Calculated properties

compound, symmetry, case, method, result
CsBi2F7, Cmmm, at 5 GPa, DFT-r2SCAN, longest distance from Bi to its first shell of neighbours 2.316 Å; change in volume -7.817 %
BaCaBi2O4I2, Amm2, +3% biaxial strain in the (001) plane, DFT-r2SCAN, longest distance from Bi to its first shell of neighbours 2.265 Å; strain normal to the (001) plane -2.934 %
Bi2BaO4, #12, at p = 6 GPa, r2SCAN+D3(BJ), longest distance from Bi to its first shell of neighbours 2.298 Å; change in volume -12.54 %
Bi2SiO5, Cmc21, -, DFT-r2SCAN, longest distance from Bi to its first shell of neighbours 2.546 Å
NbBiO4, #36, uniaxially strained by +0.75% along [010], DFT-r2SCAN, longest distance from Bi to its first shell of neighbours 2.810 Å; mean transverse strain -0.076 %
Ti4Bi2O11, #12, (001)-plane biaxial strain: -1%, DFT-HSE06, longest distance from Bi to its first shell of neighbours 2.435 Å; strain normal to the (001) plane 0.965 %
Bi2Ti4Sb5As, #38, (010)-plane biaxial strain: -2.4%, DFT-r2SCAN, longest distance from Bi to its first shell of neighbours 3.003 Å; strain normal to the (010) plane 1.660 %
Ta2BiInO8, #2, (001)-plane biaxial strain: -0.8%, DFT-HSE06, longest distance from Bi to its first shell of neighbours 2.830 Å; strain normal to the (001) plane 0.728 %
Na2YBiTe3Se, Pm, +1% biaxial strain in the (010) plane, DFT-r2SCAN, longest distance from Bi to its first shell of neighbours 3.178 Å; strain normal to the (010) plane -0.510 %
orthorhombic Bi2S3, -, -, r2SCAN+D3(BJ), longest distance from Bi to its first shell of neighbours 3.412 Å
BiSbSeTe2, P2/m, -1.5% uniaxial strain along [010], r2SCAN+D3(BJ), longest distance from Bi to its first shell of neighbours 3.052 Å; mean transverse strain 0.477 %
Al2BiLaO6, #44, uniaxially strained by -1.5% along [100], DFT-HSE06, longest distance from Bi to its first shell of neighbours 3.040 Å; mean transverse strain 0.295 %
BiScSb2Se2Te4, #6, (010)-plane biaxial strain: +0.5%, r2SCAN+D3(BJ), longest distance from Bi to its first shell of neighbours 3.243 Å; strain normal to the (010) plane -0.208 %
BiSbIn2O6, #31, -, DFT-r2SCAN, longest distance from Bi to its first shell of neighbours 2.218 Å
BiO2, #15, uniaxially strained by -1.6% along [100], DFT-r2SCAN, longest distance from Bi to its first shell of neighbours 2.312 Å; mean transverse strain 0.406 %